{"compound": "bond-cleaving attack of HF, accompanied by H3PO4, on the Si–N bond of the Si3N4 cluster model Si(NH2)3-NH2 in water", "system": "+3 explicit H2O, [etchant] = 1 mol/L, preassociated, alternative path 2 (not the lowest), associative", "method": "ωB97M-V/SMD//B3LYP-D4", "remark": "this method missed its lab check; rough, as a constrained structure stands in for a saddle; ωB97M-V's Si-N barriers are far below those from measured etch rates", "Gibbs energy barrier at 25 °C (largest rise from the reactants or any minimum reached first) [kJ/mol]": 48.1}
{"compound": "NO adsorbed on Ru(0001) precovered with 1.9 (MeCp) per nm²", "system": "1.59 nm² cell", "method": "RPBE//rev-vdW-DF2", "remark": "the same calculation in rev-vdW-DF2 missed its lab check on clean surfaces", "adsorption energy (negative if bound) [eV]": -2.23}
{"compound": "a free-standing (111) film of 6 cation layers cut from monoclinic (P21/c) ZrO2", "system": "bare, doped with 1 Si for Zr per 49 Å² cell, dopants in the outermost cation layer", "method": "PBEsol on r2SCAN+rVV10 geometries", "remark": "not checked against measurements", "solution energy (taking up α-cristobalite and giving off monoclinic ZrO2) [eV per Si]": 0.400, "change on doping in the vacuum-level step (face near the dopants minus far face) [eV]": 0.31}
{"compound": "bare Cu(100)", "system": "surface Cu atom (bonded to 8 Cu, and to 2 Si of the adsorbate; 0.1 Å above the adsorbate-free surface's top heavy atom) beside reacted Si2H6 (split into 2 × SiH3 (on Cu)), coverage 0.99 per nm²", "method": "r2SCAN on r2SCAN+rVV10 geometries", "remark": "other products may be lower", "Bader charge of Cu (ground state) [e]": -0.07, "Bader charge of Cu (with the core hole, counting its charge) [e]": 0.45}
{"compound": "amorphous indium zinc oxide with an atomic In:Zn ratio of 2:1", "system": "In atom (bonded to 5 O; 2.66 Å from the defect) at interstitial H (charge +1; as a hydroxyl; nearest metals Zn at 2.3 Å, In at 2.6 Å, In at 2.7 Å, In at 2.8 Å and In at 3.0 Å)", "method": "DFT-r2SCAN", "remark": "such values missed their lab check, which had only other elements; a learned potential made the glass; the sign means little, as η is near 1", "quadrupole coupling C_Q of ¹¹⁵In [MHz]": 209, "field-gradient asymmetry η": 0.99}
{"compound": "2-atom Mn cluster adsorbed on Si(111) whose top Si atoms each carry one CH3", "system": "lowest-energy structure lying parallel to the surface", "method": "r2SCAN+rVV10", "remark": "may include a change of the surface itself; an atom lies within the surface; the flat form isn't level", "shortest Mn-Mn distance within the cluster [Å]": 2.63, "shortest distance to a surface H atom [Å]": 1.92, "net Bader charge on the cluster [e]": 0.64, "net Hirshfeld spin moment on the cluster [μB]": 0.5, "adhesion energy against the free cluster frozen in this shape (positive if bound) [eV]": 0.93}
{"compound": "elementary step MoOF4* → MoF4* + O* on H-covered Mo(110) with 10.7 preadsorbed H atoms per nm²", "system": "A = 1.12 nm²", "method": "rev-vdW-DF2", "Mo-O distance in the transition state (breaking bond) [Å]": 2.96, "magnitude of the transition state's imaginary frequency (rigid slab) [cm-1]": 117, "net Bader charge on the adsorbate in the transition state [e]": -2.04, "zero-point correction to the forward barrier [eV]": -0.03}
{"compound": "hydrogen-terminated 4H-SiC(000-1) with one C-H bond per top-layer C atom", "system": "etch step (*Si)CH3 + *Si-H → *Si-*Si + CH4(g) (CH4 leaving, with a neighbour's H; once the site has reacted with 2 H2), in-plane cell area of 0.98 nm²", "method": "r2SCAN+rVV10", "remark": "on the hexagonally stacked one of this polytype's two terraces; charges from the smooth valence density", "Bader charge of the reacting C atom at the transition state [e]": -0.28, "Bader charge of the reacting H atom at the transition state [e]": -0.22}
{"compound": "α-PdCl2 (110) surface", "system": "reaction Pd* + 2 Cl* + 2 PMe3(g) → Pd vacancy + PdCl2(PMe3)2(g) at a top Pd atom (originally bonded to 4 Cl), cell area 1.55 nm²", "method": "HSE06-D3(BJ)//r2SCAN+rVV10", "remark": "not checked against measurements", "overall reaction energy per atom removed [eV]": 0.44}
{"compound": "amorphous indium zinc oxide with an atomic In:Zn ratio of 1:1", "system": "nearest metal to an H on metal at an O vacancy holding one H (charge +1)", "method": "LAK on r2SCAN geometries", "remark": "such values missed their lab check; a learned potential made the glass; some sites aren't minima in HSE06; some sites include a lasting rearrangement of the glass", "size of the quadrupole coupling C_Q of ⁶⁷Zn (mean over 14 sites where that is Zn) [MHz]": 20.0, "size of the quadrupole coupling C_Q of ⁶⁷Zn (lowest of 14 sites where that is Zn) [MHz]": 10.6, "size of the quadrupole coupling C_Q of ⁶⁷Zn (highest of 14 sites where that is Zn) [MHz]": 31.9, "scatter (1σ) of the size of the quadrupole coupling C_Q of ⁶⁷Zn (over 14 sites where that is Zn) [MHz]": 7.1}
{"compound": "gaseous TiCl3(NH2)", "system": "name: amidotrichlorotitanium", "method": "binary-encounter-Bethe (BEB) theory on G0W0 levels//ωB97X-D3(BJ)", "remark": "not checked against measurements", "total electron-impact ionization cross section at 100 eV [Å²]": 15.8, "total electron-impact ionization cross section at 200 eV [Å²]": 12.5, "total electron-impact ionization cross section at 500 eV [Å²]": 7.25, "total electron-impact ionization cross section at 1000 eV [Å²]": 4.38}
{"compound": "SiH2Cl2* → SiH2Cl* + Cl* over Si-terminated CoSi2(111) in the presence of 0.7 iPr-DAD per nm²", "system": "1.49 nm² cell, iPr-dad: 1,4-diisopropyl-1,4-diazabutadiene", "method": "rev-vdW-DF2", "remark": "not checked against measurements", "reaction energy (each species adsorbed separately) [eV]": -0.89}
{"compound": "gaseous MgF2", "system": "name: magnesium difluoride", "method": "binary-encounter-Bethe (BEB) theory on G0W0 levels//ωB97X-D3(BJ)", "remark": "not checked against measurements", "electron energy at the peak of the ionization cross section [eV]": 100}
{"compound": "gaseous V(SH)2", "system": "name: bis(sulfanyl)vanadium", "method": "G0W0@ωB97X-D3(BJ)//ωB97X-D3(BJ)", "remark": "not checked against measurements", "binding energy of occupied level 1 (counted from the highest, with levels of like energy grouped) [eV]": 9.2, "binding energy of occupied level 2 (counted from the highest, with levels of like energy grouped) [eV]": 9.5, "binding energy of occupied level 3 (counted from the highest, with levels of like energy grouped) [eV]": 9.7, "binding energy of occupied level 4 (counted from the highest, with levels of like energy grouped) [eV]": 9.8, "binding energy of occupied level 5 (counted from the highest, with levels of like energy grouped) [eV]": 10.0, "binding energy of occupied level 6 (counted from the highest, with levels of like energy grouped) [eV]": 10.0}
{"compound": "diamond-cubic Ge", "space_group": "Fd-3m", "system": "Cd on Ge's site, at the measured lattice, charge -1, spin 1/2, about Cs symmetry, nucleus: Ge with 3 Ge at 2.41 to 2.45 Å and 1 Cd at 2.52 Å, 4.12 Å from the atom with the most spin, mean of 2 alike", "method": "DD-PBE0 on HSE06 geometries", "remark": "probably depends on the cell's size; sensitive to the k-mesh", "net spin on the atom (in its Voronoi cell) [electrons]": 0.035}
{"compound": "a single Ag adatom at an A step (with a square microfacet) of Re(0001)", "method": "r2SCAN+rVV10", "remark": "this method missed its lab check on barriers", "hopping barrier on the upper terrace [eV]": 0.108, "hopping barrier along the step's foot [eV]": 0.354, "barrier for descending the step by a hop, from its upper edge [eV]": 0.288, "Ehrlich-Schwoebel barrier by a hop (descent saddle less terrace saddle) [eV]": 0.229}